a-InGaZnO$_4$ cooled at a rate of 3 × 10¹² K/s, O atom (neighbours Ga at 1.81 Å (which has 4 O), Ga at 1.85 Å (4 O), Zn at 1.95 Å (4 O)), defect-free, quenched sample 4; HSE06 ΔSCF on r2SCAN geometries (remark: not checked against measurements; a learned potential made the glass); O 1s core-level binding energy shift relative to the O average in the defect-free film: -0.12 eV